Task: estimate the PET-OMat-S (machine-learned potential) result for Ga3AlPAs3 in Amm2.
Answer: atomic volume 23.0 Å3/atom

Task: estimate the GGA-PBEsol result for Al₃InNPAs₂ in Amm2, orthorhombic.
Answer: atomic volume 19.5 Å3/atom

When unstrained BeO (bromellite, P63mc) is measured, the highest zone-centre phonon is 1097 cm⁻¹ (Raman).
Task: estimate the r²SCAN result for wurtzite BeO in P63mc (+5.4% shear strain between [11-20] and [0001]) (remark: without LO-TO splitting).
Answer: top zone-centre optical mode 894 1/cm

Q: What does HSE give for TlCdRhCl₆ in P312, trigonal (+0.5% biaxial strain in the (10-10) plane) (remark: without LO-TO splitting)?
A: The top zone-centre optical mode is 317 1/cm.

Task: estimate the PET-OMAD-S (machine-learned potential) result for GeSi7C8 in F-43m (remark: without LO-TO splitting).
Answer: top zone-centre optical mode 821 1/cm

Task: estimate the SCAN+rVV10 result for MgSn₄Se₅ in R3̄m, rhombohedral.
Answer: electronic DOS in a window of about ±0.2 eV centered on the Fermi energy 0.027 states/eV per atom

Q: What does AM05 give for Mg₃Pt₂PdGa₃ in P6̄2m, hexagonal?
A: The atomic volume is 16.6 Å3/atom.

Q: What does HSE give for Sr3CaZn2N3Cl3 in Cm?
A: The calculated band gap is 2.80 eV.

Q: What does GGA-PBEsol give for Cd₂Zn₃S₄Se in Imm2, orthorhombic (remark: without LO-TO splitting)?
A: The top zone-centre optical mode is 312 1/cm.

In experiments on InGaP2 (phase not stated), the band gap is 1.8 eV.
Q: What does HSE give for CuAu-ordered InGaP₂ (1 + 1 superlattice)?
A: The calculated band gap is 1.79 eV.

Q: What does HSE give for SrCaS2 in R-3m (+1% biaxial strain in the (10-10) plane)?
A: The calculated minimum direct band gap is 4.132 eV.

Q: What does optB88-vdW give for Ba₂GaNbO₆ in Fm3̄m, cubic?
A: The atomic volume is 13.6 Å3/atom.

Task: estimate the r²SCAN result for InGa₂P₂Sb in Cm, monoclinic.
Answer: atomic volume 24.6 Å3/atom

Task: estimate the GGA-PBEsol result for TiV2SiC4 in P3m1.
Answer: elastic tensor component C33 333.9 GPa, elastic tensor component C44 41.08 GPa, νH 0.353, longitudinal acoustic velocity (polycrystalline average) 8.430 km/s, aggregate shear-wave velocity VS 4.020 km/s and Debye temperature derived from elastic moduli 599.1 K

Q: What does MACE-MPA-0 (machine-learned potential) give for LaAgMo₂O₈ in I4̄, tetragonal (at 20 GPa)?
A: The atomic volume is 12.2 Å3/atom.

Task: estimate the GGA-PBEsol result for ZrTaSn₂S₈ in C2/m, monoclinic.
Answer: Debye temperature derived from elastic moduli 256.5 K